At the rev-vdW-DF2 level, the band of the antisymmetric C-H stretch of CH3 bonded to N (the higher in wavenumber of 2 such; one mode per cell) at the reacting site after the step (O)2Hf(NEtMe)2* + H2O → (O)2Hf(NEtMe)(OH)* + HNEtMe (earlier: Hf(NEtMe)4 binds at O-H and loses NEtMe as HNEtMe, then the grafted group loses NEtMe as HNEtMe to another O-H) on a-SiO2 surface at a coverage of 4.1 OH/nm² (in-plane cell area of 1.5 nm²) (remark: one small patch, and a learned potential made the glass; the product may have lower forms) shows an average length of the bonds undergoing the stretching vibration of 1.102 angstrom.